crystal; symmetry; functional; result
chalcopyrite AgInTe2; -; r2SCAN+rVV10; "occupation n_4d per Ag atom 9.9; occupied Ag 4d band center relative to the valence band maximum -3.88 eV; occupation n_5s per In atom 1.1; occupied In 5s band center relative to the valence band maximum -6.24 eV; occupation n_5p per In atom 1.7; occupation n_5s per Te atom 1.7"
Ba2PdPt3As4; P-4m2, no. 115; DFT (r2SCAN); "occupation n_5p per Ba atom 6.0; barycentre of the filled part of the Ba 5p band referenced to the Fermi energy -13.11 eV; occupation n_4d per Pd atom 9.3; barycentre of the filled part of the Pd 4d band referenced to the Fermi energy -2.94 eV; occupation n_5d per Pt atom 9.0; barycentre of the filled part of the Pt 5d band referenced to the Fermi energy -3.50 eV"
CsCl-type LiPd; Pm-3m; DFT (r2SCAN); "occupation n_4d per Pd atom 9.6; barycentre of the filled part of the Pd 4d band referenced to the Fermi energy -2.24 eV"
Ra2HfSnO6; Fm-3m, no. 225; DFT (r2SCAN); "occupation n_2p per O atom 5.2; occupied O 2p band center relative to the valence band maximum -1.58 eV"
Hf4TiRu5; P4/mmm; DFT (r2SCAN); "occupation n_5d per Hf atom 2.9; barycentre of the filled part of the Hf 5d band referenced to the Fermi energy -3.13 eV; occupation n_3d per Ti atom 2.7; barycentre of the filled part of the Ti 3d band referenced to the Fermi energy -2.67 eV; occupation n_4d per Ru atom 7.4; barycentre of the filled part of the Ru 4d band referenced to the Fermi energy -2.93 eV"
Mg2Zn17; R-3m, no. 166; DFT (r2SCAN); "occupation n_3d per Zn atom 10; barycentre of the filled part of the Zn 3d band referenced to the Fermi energy -8.01 eV"
NbPt2Cu; P4/mmm; DFT (r2SCAN); "occupation n_4d per Nb atom 4.1; barycentre of the filled part of the Nb 4d band referenced to the Fermi energy -2.80 eV; occupation n_5d per Pt atom 8.9; barycentre of the filled part of the Pt 5d band referenced to the Fermi energy -3.73 eV; occupation n_3d per Cu atom 9.7; barycentre of the filled part of the Cu 3d band referenced to the Fermi energy -2.26 eV"
Cs2Rb4Au2O; I4/mmm, no. 139; DFT (r2SCAN); "occupation n_5p per Cs atom 5.9; barycentre of the filled part of the Cs 5p band referenced to the Fermi energy -10.67 eV; occupation n_4p per Rb atom 5.9; barycentre of the filled part of the Rb 4p band referenced to the Fermi energy -13.32 eV; occupation n_5d per Au atom 9.9; barycentre of the filled part of the Au 5d band referenced to the Fermi energy -3.98 eV"
Y2MgNi3Ge4; P-4m2, no. 115; DFT (r2SCAN); "occupation n_4p per Ge atom 3.2; barycentre of the filled part of the Ge 4p band referenced to the Fermi energy -3.29 eV"
BaSrZnGe; F-43m, no. 216; DFT (r2SCAN); "occupation n_4p per Ge atom 4.1; barycentre of the filled part of the Ge 4p band referenced to the Fermi energy -1.21 eV"
Li2Pb(OH)6; P2_1/c, no. 14; DFT (r2SCAN); "occupation n_6s per Pb atom 0.9; occupied Pb 6s band center relative to the valence band maximum -6.84 eV; occupation n_6p per Pb atom 1.0; occupied Pb 6p band center relative to the valence band maximum -3.26 eV; occupation n_2p per O atom 5.0; occupied O 2p band center relative to the valence band maximum -1.91 eV"
C5H7N3O2; P-1, no. 2; r2SCAN+rVV10; "occupation n_2p per C atom 2.7; occupied C 2p band center relative to the valence band maximum -4.72 eV; occupation n_1s per H atom 0.7; occupied H 1s band center relative to the valence band maximum -4.78 eV; occupation n_2p per O atom 4.4; occupied O 2p band center relative to the valence band maximum -3.18 eV"
Ta2RhS6; C2/m, no. 12; r2SCAN+rVV10; "occupation n_4d per Rh atom 8.0; barycentre of the filled part of the Rh 4d band referenced to the Fermi energy -2.19 eV; occupation n_5d per Ta atom 3.7; occupation n_3p per S atom 4.4; barycentre of the filled part of the S 3p band referenced to the Fermi energy -3.10 eV"
SrYCu2O5; P4/mmm, no. 123; DFT (r2SCAN); "occupation n_4d per Y atom 1.2; occupied Y 4d band center relative to the valence band maximum -3.82 eV; occupation n_3d per Cu atom 9.1; occupied Cu 3d band center relative to the valence band maximum -3.32 eV; occupation n_2p per O atom 5.1; occupied O 2p band center relative to the valence band maximum -3.19 eV"
ScZr2NiAg2Al3; Amm2, no. 38; DFT (r2SCAN); "occupation n_4d per Ag atom 9.6; barycentre of the filled part of the Ag 4d band referenced to the Fermi energy -5.73 eV; occupation n_3p per Al atom 2.6; barycentre of the filled part of the Al 3p band referenced to the Fermi energy -2.93 eV"
WMo2Se6; P3m1, no. 156; r2SCAN+rVV10; "occupation n_5d per W atom 5.0; occupied W 5d band center relative to the valence band maximum -3.08 eV; occupation n_4d per Mo atom 5.2; occupied Mo 4d band center relative to the valence band maximum -2.99 eV; occupation n_4p per Se atom 4.2; occupied Se 4p band center relative to the valence band maximum -3.54 eV"
V4O5F7; P1, no. 1; r2SCAN+U; "occupation n_3d per V atom 2.8; occupied V 3d band center relative to the valence band maximum -3.90 eV; occupation n_2p per O atom 4.6; occupied O 2p band center relative to the valence band maximum -3.70 eV; occupation n_2p per F atom 5.6; occupied F 2p band center relative to the valence band maximum -4.49 eV"
La2RuRh3Sb4; P-4m2; DFT (r2SCAN); "occupation n_5d per La atom 2.2; barycentre of the filled part of the La 5d band referenced to the Fermi energy -2.50 eV; occupation n_4f per La atom 0.2; barycentre of the filled part of the La 4f band referenced to the Fermi energy -1.80 eV; occupation n_4d per Ru atom 7.5; barycentre of the filled part of the Ru 4d band referenced to the Fermi energy -2.20 eV"
Ba2Pd3Sn5; Ibam, no. 72; DFT (r2SCAN); "occupation n_5p per Sn atom 2.9; barycentre of the filled part of the Sn 5p band referenced to the Fermi energy -2.67 eV"
La3Ni3Ge; C2/m; DFT (r2SCAN); "occupation n_4s per Ge atom 1.4; barycentre of the filled part of the Ge 4s band referenced to the Fermi energy -8.78 eV; occupation n_4p per Ge atom 2.9; barycentre of the filled part of the Ge 4p band referenced to the Fermi energy -2.85 eV"
LiTl2YBr6; P2_1/c, no. 14; r2SCAN+rVV10; "occupation n_6s per Tl atom 2.0; occupied Tl 6s band center relative to the valence band maximum -3.21 eV; occupation n_6p per Tl atom 0.8; occupation n_4d per Y atom 1.7; occupation n_4p per Br atom 5.4; occupied Br 4p band center relative to the valence band maximum -1.64 eV"
La2Cu2Au3; Cmcm, no. 63; DFT (r2SCAN); "occupation n_5d per Au atom 9.6; barycentre of the filled part of the Au 5d band referenced to the Fermi energy -5.12 eV"
LaBi2O6; P-31m, no. 162; DFT (r2SCAN); "occupation n_5d per La atom 1.0; barycentre of the filled part of the La 5d band referenced to the Fermi energy -4.13 eV; occupation n_4f per La atom 0.2; barycentre of the filled part of the La 4f band referenced to the Fermi energy -3.14 eV; occupation n_6s per Bi atom 1.2; barycentre of the filled part of the Bi 6s band referenced to the Fermi energy -10.14 eV"
Y2NiGa3; Pmm2, no. 25; DFT (r2SCAN); "occupation n_4p per Ga atom 2.3; barycentre of the filled part of the Ga 4p band referenced to the Fermi energy -2.63 eV"
Ru(CO)3(BF4)2·3H2O; R-3; r2SCAN+rVV10; "occupation n_4d per Ru atom 6.7; occupied Ru 4d band center relative to the valence band maximum -1.71 eV; occupation n_1s per H atom 0.3; occupied H 1s band center relative to the valence band maximum -6.86 eV; occupation n_2p per B atom 0.8; occupied B 2p band center relative to the valence band maximum -5.18 eV"
C7H11LaN10O6; I2_12_12_1, no. 24; r2SCAN+rVV10; "occupation n_2p per O atom 4.9; occupied O 2p band center relative to the valence band maximum -3.17 eV; occupation n_2p per N atom 3.4; occupied N 2p band center relative to the valence band maximum -3.33 eV; occupation n_1s per H atom 0.5; occupied H 1s band center relative to the valence band maximum -6.03 eV"
Sc2Ti4Ge3N3; C2/c; DFT (r2SCAN); "occupation n_4p per Ge atom 2.9; barycentre of the filled part of the Ge 4p band referenced to the Fermi energy -3.40 eV; occupation n_2p per N atom 4.1; barycentre of the filled part of the N 2p band referenced to the Fermi energy -5.29 eV"
TiFeIr2; P4/mmm; DFT (r2SCAN); "occupation n_3d per Ti atom 2.8; barycentre of the filled part of the Ti 3d band referenced to the Fermi energy -3.03 eV; occupation n_3d per Fe atom 6.5; barycentre of the filled part of the Fe 3d band referenced to the Fermi energy -3.53 eV; occupation n_5d per Ir atom 8.0; barycentre of the filled part of the Ir 5d band referenced to the Fermi energy -3.44 eV"
Au8InSi2; C2/m, no. 12; DFT (r2SCAN); "occupation n_5d per Au atom 9.7; barycentre of the filled part of the Au 5d band referenced to the Fermi energy -4.81 eV; occupation n_5s per In atom 1.4; barycentre of the filled part of the In 5s band referenced to the Fermi energy -6.04 eV; occupation n_5p per In atom 2.4; barycentre of the filled part of the In 5p band referenced to the Fermi energy -3.59 eV"
HgFePuO6; P-31c; r2SCAN+U; "occupation n_5f per Pu atom 4.7; occupied Pu 5f band center relative to the valence band maximum -2.18 eV; occupation n_2p per O atom 4.7; occupied O 2p band center relative to the valence band maximum -2.68 eV"
Rb3Cd2Cl2F5; I4/mmm, no. 139; DFT (r2SCAN); "occupation n_2p per F atom 5.8; occupied F 2p band center relative to the valence band maximum -1.95 eV"
TlICl5; C2/c, no. 15; r2SCAN+rVV10; "occupation n_6s per Tl atom 1.5; barycentre of the filled part of the Tl 6s band referenced to the Fermi energy -4.50 eV; occupation n_6p per Tl atom 1.1; occupation n_5p per I atom 3.9; occupation n_3p per Cl atom 5.3; barycentre of the filled part of the Cl 3p band referenced to the Fermi energy -2.45 eV"